Calculated properties

HSE06 gives a neutral Mg interstitial in Mg<sub>3</sub>Rh<sub>2</sub>RuSn<sub>3</sub> (P-62m, hexagonal) (27-atom cell, from the pure elements) (remark: doubtful: it includes the strain energy of another functional's geometry) an E<sub>form</sub> of 1.5 eV.
PBEsol predicts that a neutral Ti vacancy in TiRh2Pd (P4/mmm) (32-atom cell, from the pure elements) has an E<sub>form</sub> of 4.6 eV.
r²SCAN gives a neutral vanadium vacancy (next to 1 V) in Nb<sub>3</sub>Sn<sub>2</sub>V<sub>4</sub> (P-3m1, trigonal) (36-atom cell, from the pure elements) (remark: doubtful: the cells may be in different spin or electronic states, so their differences needn't come from the stated change) an E<sub>form</sub> of -0.5 eV.
SevenNet-l3i5 (machine-learned potential) gives a neutral Pt interstitial in BaBiO<sub>6</sub>Pt (P312, trigonal) (27-atom cell, from the pure elements) an E<sub>form</sub> of -0.6 eV.
PBEsol gives a neutral Pd-on-Au antisite in AuLaPdSn<sub>2</sub> (P-1, triclinic) (30-atom cell, from the pure elements) an E<sub>form</sub> of -0.4 eV.
SCAN gives a neutral Nb vacancy in GeNbPd (P-62m, hexagonal) (27-atom cell, from the pure elements) (remark: doubtful: it includes the strain energy of another functional's geometry) an E<sub>form</sub> of 1.1 eV.
optB88-vdW gives a neutral In vacancy (site 2 of 5) in CuIn<sub>7</sub>La<sub>2</sub> (P4mm, tetragonal) (30-atom cell, from the pure elements) (remark: doubtful: it includes the strain energy of another functional's geometry) an E<sub>form</sub> of -0.8 eV.
PET-OMAD-S (machine-learned potential) predicts that a neutral Ti interstitial in ordered Hf<sub>0.5</sub>Ti<sub>1.5</sub>Ga (Pmc2<sub>1</sub>, orthorhombic) (24-atom cell, from the pure elements) has an E<sub>form</sub> of 2.3 eV.
N12 predicts that a neutral interstitial N atom in Cu<sub>3</sub>Hf<sub>5</sub> (P4/mmm, tetragonal) (32-atom cell, Hf-rich) (remark: doubtful: it includes the strain energy of another functional's geometry) has an E<sub>form</sub> of -2.2 eV.
HSE06 gives a neutral As interstitial in AsAuSr (P-6m2, hexagonal) (36-atom cell, from the pure elements) (remark: doubtful: it includes the strain energy of another functional's geometry) an E<sub>form</sub> of 1.9 eV.
r2SCAN+rVV10 predicts that a neutral Cs vacancy in Cs2KMoF6 (Fm-3m) (30-atom cell, from the pure elements) (remark: doubtful: it includes the strain energy of another functional's geometry) has an E<sub>form</sub> of 3.3 eV.
r²SCAN predicts that a neutral interstitial O atom in Co<sub>6</sub>Ti<sub>7</sub> (R-3m, rhombohedral) (52-atom cell, Co-rich) has an E<sub>form</sub> of -2.8 eV.
HSE06+D3(BJ) gives a neutral Se-on-S antisite (site 2 of 3) in MoS<sub>3</sub>SeTa (R3m, rhombohedral) (24-atom cell, from the pure elements) (remark: doubtful: it includes the strain energy of another functional's geometry) an E<sub>form</sub> of 0.4 eV.
HSE06 predicts that a neutral Ta interstitial in TaNb5C3 (R3) (36-atom cell, from the pure elements) (remark: doubtful: it includes the strain energy of another functional's geometry) has an E<sub>form</sub> of 7.1 eV.
r²SCAN predicts that a neutral Ru-on-La antisite (17-fold site) in La3Ru2Zn9 (C2/m) (28-atom cell, from the pure elements) has an E<sub>form</sub> of 2.8 eV.
PBEsol predicts that a neutral Si vacancy (4-fold site) in IrPtSi<sub>2</sub>Y (P4/nmm, tetragonal) (40-atom cell, from the pure elements) has an E<sub>form</sub> of 1.6 eV.
PBEsol gives a neutral Ru vacancy in Al<sub>6</sub>Co<sub>2</sub>Rh<sub>3</sub>Ru (P4/mmm, tetragonal) (48-atom cell, from the pure elements) (remark: doubtful) an E<sub>form</sub> of 1.4 eV.
HSE06 predicts that a neutral interstitial H atom in IrNi<sub>2</sub>Sc<sub>4</sub> (R-3m, rhombohedral) (28-atom cell, from the pure elements) (remark: doubtful: it includes the strain energy of another functional's geometry) has an E<sub>form</sub> of -0.7 eV.
vdW-DF-C09 gives a neutral Si-on-Sn antisite in ordered Sn<sub>0.1</sub>Si<sub>0.9</sub> (I-4, tetragonal) (40-atom cell, Sn-rich) (remark: doubtful: it includes the strain energy of another functional's geometry) an E<sub>form</sub> of -0.4 eV.
MACE-MPA-0 (machine-learned potential) gives a neutral N vacancy (next to 1 Mo and 3 Nb) in Al<sub>3</sub>MoN<sub>6</sub>Nb<sub>2</sub> (P3m1, trigonal) (48-atom cell, from the pure elements) an E<sub>form</sub> of 1.4 eV.
PBEsol gives a neutral Rh-on-Mo antisite (site 3 of 3) in Mo<sub>3</sub>Rh<sub>5</sub> (Amm2, orthorhombic) (32-atom cell, Rh-rich) an E<sub>form</sub> of -0.4 eV.
PBEsol predicts that a neutral F interstitial in CuSbF<sub>6</sub> (copper(I) hexafluoroantimonate) (R-3, rhombohedral) (32-atom cell, from the pure elements) (remark: doubtful: it relaxed to a cell whose proportions differ from the given one's by over 8%) has an E<sub>form</sub> of -1.4 eV.
HSE06 gives a neutral Ni vacancy (6-fold site) in CuLaNi<sub>3</sub> (Imma, orthorhombic) (30-atom cell, from the pure elements) (remark: doubtful: it includes the strain energy of another functional's geometry) an E<sub>form</sub> of 0.7 eV.
PBEsol predicts that a neutral Al vacancy (site 2 of 3) in Sr2MgAu3Al4 (P-4m2) (30-atom cell, from the pure elements) has an E<sub>form</sub> of 1.7 eV.
PBEsol gives a neutral Mg vacancy (site 1 of 7) in Mg14NiSn (Amm2) (32-atom cell, from the pure elements) an E<sub>form</sub> of 0.8 eV.
PBEsol gives a neutral Al vacancy in Al<sub>2</sub>CuPd (P4/mmm, tetragonal) (32-atom cell, from the pure elements) (remark: doubtful) an E<sub>form</sub> of 1.4 eV.
r²SCAN predicts that a neutral Ga vacancy (next to 1 As, 2 P and 1 Sb) in AsGa<sub>8</sub>P<sub>6</sub>Sb (Amm2, orthorhombic) (32-atom cell, from the pure elements) has an E<sub>form</sub> of 3.0 eV.
rMS-RPBEl gives a neutral P-on-As antisite (next to 4 In) in In7GaP4As4 (Pmm2) (32-atom cell, from the pure elements) (remark: doubtful: it includes the strain energy of another functional's geometry) an E<sub>form</sub> of 0.0 eV.
HSE06 gives a neutral N vacancy (site 4 of 5) in CCr<sub>3</sub>N<sub>5</sub>Ti<sub>3</sub> (P3m1, trigonal) (48-atom cell, from the pure elements) (remark: not the ground state; doubtful: it includes the strain energy of another functional's geometry) an E<sub>form</sub> of 2.3 eV.
N12 gives a neutral S-on-Se antisite (site 3 of 3) in MgS<sub>5</sub>Se<sub>3</sub>Zn<sub>7</sub> (P3m1, trigonal) (48-atom cell, from the pure elements) (remark: doubtful: it includes the strain energy of another functional's geometry) an E<sub>form</sub> of -0.2 eV.
LAK gives a neutral N vacancy (next to 4 B) in AlBN<sub>2</sub> (P-4m2, tetragonal) (32-atom cell, from the pure elements) (remark: doubtful: it includes the strain energy of another functional's geometry) an E<sub>form</sub> of 6.9 eV.
PBEsol predicts that a neutral Pd vacancy (next to 4 Hf and 8 Pd) in FeHfPd<sub>6</sub> (P4/mmm, tetragonal) (32-atom cell, from the pure elements) has an E<sub>form</sub> of 2.0 eV.